Calculations on interstitial S in Mo (space group Im-3m) (most stable site, S next to 6 Mo, S taken from H2S with release of H2) with PBEsol on rescaled r2SCAN geometries (remark: not checked against measurements) yield an energy of solution ΔE_sol (ZPE not included) of 3.87 eV and a ΔE_sol (with r2SCAN ZPE correction) of 3.82 eV. Calculations on the reaction P=O + H2O → P(OH)-OH of one molecule with one P=O bond in BPSG dielectric containing three boron and two phosphorus atoms per 14 silicon atoms (represented by Si₂₈B₆P₄O₇₅) (at one 1.45 Å bond picked as typical, with the attacked P bonded to O at 1.45, O at 1.57, O at 1.57 and O at 1.58 Å, and the double bond's O to P at 1.45 Å, the 2nd of 2 such, at the transition state) with r2SCAN+rVV10 (remark: the glass is a bond-switching model) yield an imaginary vibrational frequency with the remaining glass atoms frozen of 1069 cm^-1, a distance from the attacked P to the double bond's O of 1.54 Å, a distance from the molecule-derived O to the attacked P site of 2.03 Å, a distance d(O–H) between the molecule's O and the H being transferred of 1.28 Å and a distance from the double bond's O to the transferred H of 1.18 Å. With r2SCAN on HSE06 geometries, we obtain for a N substitutional on O (N_O) in hexagonal lanthanum oxide (charge state 0, S = 1/2, on the O site with 6 La neighbors at an average of 2.73 Å, approximately D3d symmetry) a N↑ − N↓ summed over all La atoms of 0.04 electrons, a N↑ − N↓ summed over all N atoms of 0.89 electrons and a N↑ − N↓ summed over all O atoms of 0.08 electrons. With r²SCAN, we obtain for a Zn atom (bonded to 4 O; 3.12 Å from the defect) at an O vacancy (charge 0; the missing O was bonded to 2 In and 2 Zn; nearest metals In at 1.6 Å, In at 1.9 Å, Zn at 2.4 Å, Zn at 3.1 Å and Ga at 3.6 Å) in underdense amorphous InGaZnO₄ of density 5.53 g/cm³ (remark: such values missed their lab check; a learned potential made the glass; the sign means little, as η is near 1) a ⁶⁷Zn quadrupole coupling constant (C_Q) of -25.4 MHz and an electric field gradient asymmetry parameter of 0.94.